Compound  Space group  System  Method  Remark  Result
SrBaI4  R-3m  -  r²SCAN  -  volume 45.6 Å³/atom
CdMg2CaO4  Cmmm  (001) biaxial strain, ε = -3%  DD-RSH-CAM  -  calculated band gap 5.44 eV
BaZnO2 (barium zincate)  Cmcm  (001) biaxial strain, ε = -1.5%  WC  -  calculated smallest direct gap 2.493 eV
Sn3Ge2CPb2  R3m  -  rev-vdW-DF2  doubtful: the cell and its end members may not have kept one structure  energy of mixing from Sn3Ge3Pb2 and Sn3C3Pb2 in the R3m structure 151.3 meV/atom